With DFT-r2SCAN, we obtain for an In atom (bonded to 5 O; 3.73 Å from the defect) at an O vacancy (charge +2; the missing O was bonded to 2 In, 1 Ga and 1 Zn; nearest metals In at 2.4 Å, In at 2.5 Å, Ga at 2.6 Å, Zn at 2.9 Å and Zn at 3.0 Å) in amorphous In-Ga-Zn oxide (In:Ga:Zn = 3:2:1) (remark: not checked against measurements; a learned potential made the glass; without the cell's charged background, about 0.2 eV higher per unit of positive charge; with the core hole its sign may differ) an initial-state In 1s core-level shift (CLS) from the mean In binding energy in the defect-free film of 0.45 eV and an initial-state ΔBE(In 1s) vs. the same atom without the defect of 0.02 eV.

Calculations on an In atom (bonded to 5 O; 3.45 Å from the defect) at an O vacancy (charge +2; the missing O was bonded to 3 In and 1 Zn; nearest metals Zn at 1.3 Å, In at 2.3 Å, In at 2.4 Å, In at 2.9 Å and Zn at 3.2 Å) in amorphous In-Zn-O with In:Zn = 5:1 with DFT-r2SCAN (remark: not checked against measurements; a learned potential made the glass; includes a lasting rearrangement of the glass; without the cell's charged background, about 0.2 eV higher per unit of positive charge; with the core hole its sign may differ) yield an initial-state In 1s core-level shift (CLS) from the mean In binding energy in the defect-free film of 0.45 eV and an initial-state ΔBE(In 1s) vs. the same atom without the defect of -0.07 eV.

With DFT-r2SCAN, we obtain for an In atom (bonded to 5 O; to 6 O without the defect; 2.61 Å from the defect) at an O vacancy holding one H (charge +1; as H on metal; the missing O was bonded to 4 In; nearest metals In at 1.9 Å, In at 2.1 Å, In at 2.4 Å, In at 2.6 Å and In at 3.3 Å) in amorphous In-Zn oxide (In:Zn = 2:1) (remark: not checked against measurements; a learned potential made the glass; without the cell's charged background, about 0.2 eV higher per unit of positive charge; with the core hole its sign may differ) an initial-state In 1s core-level shift (CLS) from the mean In binding energy in the defect-free film of -0.40 eV and an initial-state ΔBE(In 1s) vs. the same atom without the defect of 0.04 eV.

With DFT-r2SCAN, we obtain for an In atom (bonded to 6 O; 3.05 Å from the defect) at interstitial H (charge -1; as a hydroxyl; nearest metals In at 2.7 Å, In at 2.8 Å, In at 2.8 Å, In at 3.0 Å and In at 3.0 Å) in amorphous mixed oxide of indium, gallium and zinc in the atomic proportions 10:1:1 (remark: not checked against measurements; a learned potential made the glass; metals trap two of the electrons, and in HSE06 such forms are almost never as stable as charge +1; includes a lasting rearrangement of the glass; without the cell's charged background, about 0.2 eV higher per unit of positive charge; with the core hole its sign may differ) an initial-state In 1s core-level shift (CLS) from the mean In binding energy in the defect-free film of -0.01 eV and an initial-state ΔBE(In 1s) vs. the same atom without the defect of 0.08 eV.

Calculations on an In atom (bonded to 6 O; to 5 O without the defect; 2.76 Å from the defect) at interstitial H (charge +1; as a hydroxyl; nearest metals In at 2.3 Å, In at 2.5 Å, In at 2.8 Å, In at 2.8 Å and In at 2.8 Å) in amorphous In-Ga oxide (In:Ga = 2:1) with DFT-r2SCAN (remark: not checked against measurements; a learned potential made the glass; without the cell's charged background, about 0.2 eV higher per unit of positive charge; with the core hole its sign may differ) yield an initial-state In 1s core-level shift (CLS) from the mean In binding energy in the defect-free film of 0.22 eV and an initial-state ΔBE(In 1s) vs. the same atom without the defect of -0.07 eV.